Compound, Space group, Case, Theory, Remark, net spin moment [μB/atom]
Sc3Cu4, #139, -, HSE03, -, 0.14
U3O8, #162, -, GGA-PBEsol, -, 0.18
Li3MgCr2Pd18, I4mm, -, GGA-PBEsol, not the ground state, 0.24
RbCuMnTe2, #119, uniaxial [001] strain of +1.2%, HSE06 hybrid DFT, -, 1.00
Co2Pt2Cu3, C2/m, "+1.5% biaxial strain in the (001) plane, other dimensions held", HSE06 hybrid DFT, -, 0.70
Mn3Co2Pt3Ni4, #10, -, r2SCAN meta-GGA, -, 1.56
Pd6MnNiS8, #10, "uniaxially strained by +1% along [100], zero transverse strain", BEEF-vdW, -, 0.23
Fe3Au8, #12, fixed Fe3Pd8 cell, DFT-LDA, -, 0.79
LiTiCoSn, #216, fixed LiTiRhSn cell, HSE06 hybrid DFT, -, 0.00
CuCo7, P-6m2, -, r2SCAN meta-GGA, -, 1.56
Ba2FeTaO6, Fm-3m, spins parallel, LDA+U, -, 0.50
CsVCl3, #194, "(0001) in-plane biaxial strain of +1.5%, no out-of-plane cell relaxation", PBEsol+U, doubtful, 0.60
Mn4FePtNi4, #99, "(001) in-plane biaxial strain of +1.6%, no out-of-plane cell relaxation", HSE06 hybrid DFT, -, 2.33
TiRhCoIn, I-4m2, -, vdW-DF-cx, -, 0.00
MgMnPd6, #107, -, r2SCAN+rVV10, -, 0.67
MnPt7, #65, "biaxial ε_∥ = +0.75%, (001) plane", mBEEF, -, 0.59
UWB4, #65, -, DFT-LDA, -, 0.00
MnGaAl2, #139, -, HSE06 hybrid DFT, -, 0.89
LaNiO2, #166, fixed GdNiO2 cell, PBEsol+SOC, -, 0.25
FeIrNiGa, #216, -, optB88-vdW, -, 0.85
Sr2RuFeO6, C2/m, -, rev-vdW-DF2+U, -, 0.47
KMnBiCl6, #149, ferromagnetic (10-11) planes stacked antiferromagnetically, HSEsol, -, 0.00
In2CuMnS4, Pmm2, -, r2SCAN meta-GGA, -, 0.54
chi-WCo3, -, FM ordering, r2SCAN meta-GGA, -, 0.33